compound	space group	system	theory	remark	nearest-neighbor distance of In in bulk, q = -1 [Å]	q_Löwdin(In), bulk, defect charge -1 [e]
Ge	Fd-3m	In on Ge's site at the Lomer edge dislocation, Burgers vector 1/2⟨110⟩, line along ⟨110⟩, glide plane (001), core structure: 5/7 ring, one defect per 16.1 Å of line	r2SCAN	the crystal between the cell's cores is strongly sheared	2.56	0.05